Simulation summary

Crystal, Symmetry, Theory, Result
EuTa2O6, "P4/mmm, No. 123", DFT-r2SCAN, highest magnetic moment on any atom 6.66 μ_B; magnetic polarization J 0.00 T; magnitude of the spin polarization at the Fermi level 0.0 %; FM stabilisation energy against the most favourable competing order -5 meV per magnetic atom
huntite-type YFe3(BO3)4, R32, r2SCAN+U, highest magnetic moment on any atom 4.04 μ_B; magnetic polarization J 0.00 T; FM stabilisation energy against the most favourable competing order -24 meV per magnetic atom
Tl4Pb3Te2Se3, "R-3m, No. 166", r2SCAN+rVV10, heat of formation -0.47 eV per atom
manganese dichloride, "I-42d, No. 122", PBE+U, highest magnetic moment on any atom 4.36 μ_B; magnetic polarization J 0.00 T; FM stabilisation energy against the most favourable competing order -33 meV per magnetic atom